| compound | space group | case | method | remark | result |
|---|---|---|---|---|---|
| Ba2Al7Ge | P-4m2 | - | HSE06 | - | density of states within about 0.4 eV of the Fermi level 0.231 states/eV per atom |
| Ni4Ag3In3 | No. 164 | V_Ag^{0} defect (11-fold site), 30-atom host supercell | r2SCAN+rVV10 | - | density of states within about 0.4 eV of the Fermi level 0.571 states/eV per atom |
| Rb2AgCoCl6 | P-3m1 | - | PBEsol+U | doubtful | mean electron mass 2.09 m_e |
| Zr2ZnSi (010) | No. 38 | 7.6-Å-thick slab | PBEsol | - | work function 3.85 eV |
| CsNiBr3 | P63/mmc | (11-20) surface, 14.8 Å film | HSE06 | - | computed band gap 3.21 eV |
| tungsten monoboride | No. 15 | Se_B defect, site fraction 1/14 | r2SCAN | - | substitution energy 6.47 eV |
| SrMgPt2Sn | I-4m2 | (100) surface, 4.3 Å film | PBEsol | doubtful | density of states within about 0.2 eV of the Fermi level 0.728 states/eV per atom |
| Au2SnSb2 | No. 166 | Cu_i^{0} defect, 35-atom host supercell | PBEsol | - | density of states within about 0.4 eV of the Fermi level 0.468 states/eV per atom |
| CrGeO4 | I41md | neutral Ge vacancy, 36-atom cell | PBEsol | - | density of states within about 0.4 eV of the Fermi level 0.250 states/eV per atom; spin polarisation near the Fermi level 82.99 %; net spin moment of the cell 8 μB; largest spin moment on one atom 1.774 μB |
| La4YIn5 | P4/mmm | (110) surface, 5.4 Å film | PBEsol | - | work function 2.97 eV |
| InGa6AlSb8 | No. 1 | V_Sb^{0} defect (site 3 of 8), 32-atom cell, μi = μi(pure element) | PBEsol | - | defect formation energy 2.50 eV |
| magnesium acetylide | No. 136 | Co_Mg defect, site fraction 1/16 | DD-RSH-CAM | - | computed widest gap near the Fermi level 4.682 eV; computed gap between filled and empty levels 4.682 eV; net spin moment of the cell 1 μB; largest spin moment on one atom 1.039 μB |
| In5GaP2Sb4 | No. 8 | V_In^{0} defect (site 1 of 5), 24-atom host supercell | r2SCAN | - | density of states within about 0.4 eV of the Fermi level 0.167 states/eV per atom |
| yttrium hexaboride | No. 221 | Ga_B defect, site fraction 1/24 | r2SCAN | - | density of states within about 0.4 eV of the Fermi level 0.123 states/eV per atom |
| SnGe4 | I41/a | - | HSE06 | doubtful: it includes the strain energy of another functional's geometry | energy of formation 0.03 eV/atom |
| La2OS2 | - | film with its surfaces parallel to the (010) planes, about 8 Å thick, orientation given in the ordered crystal's axes, with tellurium in place of the outermost sulfur | LDA | - | electron affinity 3.91 eV |
| LaIrSn3 | - | (100) film, about 10 Å thick (on the ordered crystal's own axes), with Al for the outermost Sn | PBEsol | - | density of states within about 0.2 eV of the Fermi level 0.552 states/eV per atom |
| BaPtNiAl5 (100) | No. 44 | 6.2-Å-thick slab | PBEsol | - | surface energy 1.31 J/m2 |
| CaMgAl4 | F-43m | Y substituting for Ca, 1 in 8 | PET-OMat-S (machine-learned potential) | - | substitution energy -0.60 eV |
| SrPd5Bi2 | - | film with its surfaces parallel to the (001) planes, about 12 Å thick, orientation given in the ordered crystal's axes, with antimony in place of the outermost bismuth | SCAN+rVV10 | - | work function 4.81 eV |
| YPdAs | No. 157 | V_Pd^{0} defect, 27-atom cell, μi = μi(pure element) | LDA | doubtful: it includes the strain energy of another functional's geometry | defect formation energy 1.34 eV |
| 2H-tungsten diselenide | - | Ni_W defect, site fraction 1/18 | BEEF-vdW | doubtful: the moment doesn't fit the electron count, so bands are partly filled on this k-mesh | net spin moment of the cell 1.003 μB; largest spin moment on one atom 0.220 μB |
| Hf3Ta2NbN6 | No. 156 | V_Hf^{0} defect (site 2 of 3), 48-atom host supercell | HSE06 | - | density of states within about 0.4 eV of the Fermi level 0.221 states/eV per atom |
| YSc2N3 (100) | No. 129 | 9.8-Å-thick slab | r2SCAN+rVV10 | - | electron affinity 2.42 eV |